{"formula": "lithium rhodium hydride (Li4RhH4)", "sg": "I4/m", "xc": "PBE+rVV10L", "remark": "doubtful: it includes the strain energy of another functional's geometry", "energy of formation [eV/atom]": -0.41}
{"formula": "alpha-AlAsO4", "xc": "revPBE+D3(BJ)", "remark": "doubtful", "hole mass (harmonic mean over directions) [m_e]": 3.798}
{"formula": "Nb3Au2", "case": "(001) film, about 8 Å thick, with Hg for the outermost Au", "xc": "DFT (PBE)", "remark": "doubtful", "density of states within about 0.2 eV of the Fermi level [states/eV per atom]": 1.006}
{"formula": "Sc2InGaN4", "sg": "Pmm2", "xc": "PET-OMat-S (machine-learned potential)", "energy of formation [eV/atom]": -0.87}